Calculated properties

crystal; symmetry; system; method; remark; result
Cu2Ag7; P-3m1; Pb dopant on an Ag site (PbAg) (site 2 of 4), 1-in-28 replacement; HSE06; -; N(E) within ~0.4 eV of E_F 0.246 states/eV per atom
IrWO5; Amm2; N substituting for O (next to 2 Ir and 1 W), 1 in 20; vdW-DF2; -; N(E) within ~0.4 eV of E_F 0.270 states/eV per atom
GaZnBa; Pnma; -; PBEsol; -; N(E) within ~0.4 eV of E_F 0.646 states/eV per atom
Ni3N; P6322; O substituting for N, 1 in 6; SOGGA; -; N(E) within ~0.4 eV of E_F 0.723 states/eV per atom
In5NP2Sb2; Cm; -; r2SCAN; -; N(E) within ~0.4 eV of E_F 0.102 states/eV per atom
Nb2AsP; Cm; Hf dopant on a Nb site (HfNb) (site 3 of 6), 5.56% Hf-doped; PBEsol; doubtful: the k-mesh, or the interpolation on it, may be too coarse; N(E) within ~0.4 eV of E_F 0.339 states/eV per atom
Ga2Pt2Ba; I4/mmm; Sr dopant on a Ba site (SrBa), 1-in-5 replacement; r2SCAN; -; N(E) within ~0.4 eV of E_F 0.497 states/eV per atom
RhV6Si; Pm-3; -; PBEsol; -; N(E) within ~0.4 eV of E_F 1.132 states/eV per atom
AlY3N; Cmcm; (110) face, slab thickness = 10.2 Å; r2SCAN+SOC; -; N(E) within ~0.4 eV of E_F 0.695 states/eV per atom
Sn2In2Cu; C2/c; neutral native Sn interstitial (Sn_i), 30-atom simulation cell; HISS; -; N(E) within ~0.4 eV of E_F 0.350 states/eV per atom
modified-fluorite RuO2; -; Se dopant on a Ru site (SeRu), 12.5% Se-doped; r2SCAN+D3(BJ); -; N(E) within ~0.4 eV of E_F 0.516 states/eV per atom
WTaSSe3; P-3m1; Sb dopant on a Se site (SbSe) (site 2 of 3), 1-in-18 replacement; rVV10; -; N(E) within ~0.4 eV of E_F 0.388 states/eV per atom
Ni2Rh4Ti2B; I4/mmm; -; HSE06; -; N(E) within ~0.4 eV of E_F 0.446 states/eV per atom
Zr3S2Te4; P3m1; Se dopant on a S site (SeS) (site 1 of 2), 25% Se-doped; v2-sregTM; -; N(E) within ~0.4 eV of E_F 0.264 states/eV per atom
Pd9Ca3B2Ge; P-3; La dopant on a Ca site (LaCa) (12-fold site), 1-in-9 replacement; HSE06; -; N(E) within ~0.4 eV of E_F 0.276 states/eV per atom
CaLa5; P4/mmm; -; optB88-vdW; -; N(E) within ~0.4 eV of E_F 1.643 states/eV per atom
In5Pt; I4/mcm; -; HISS; -; N(E) within ~0.4 eV of E_F 0.203 states/eV per atom
TiGeSe4; I4_1/a; -; PBEsol; -; N(E) within ~0.4 eV of E_F 0.358 states/eV per atom
Al3Cu2Sc; P6/mmm; -; WC; -; N(E) within ~0.4 eV of E_F 0.312 states/eV per atom
SrInAlGe2; P3m1; -; PBEsol; -; N(E) within ~0.4 eV of E_F 0.145 states/eV per atom
CaCuIn; P31m; -; r2SCAN; -; N(E) within ~0.4 eV of E_F 0.540 states/eV per atom
Au3Cu; Pm-3m; Na substituting for Cu, 1 in 8; HSE06; -; N(E) within ~0.4 eV of E_F 0.238 states/eV per atom
Fe4VTa; F-43m; -; optB88-vdW; doubtful; "N(E) within ~0.4 eV of E_F 1.421 states/eV per atom; spin polarisation of the electronic states near the Fermi level -4.10 %; maximum site-projected spin moment 0.879 μ_B"
Ge4C; P-1; Bi dopant on a Ge site (BiGe) (site 1 of 4), 1-in-24 replacement; GFN1-xTB (tight binding); doubtful: this method may have relaxed the cell to another structure than the given one; N(E) within ~0.4 eV of E_F 0.248 states/eV per atom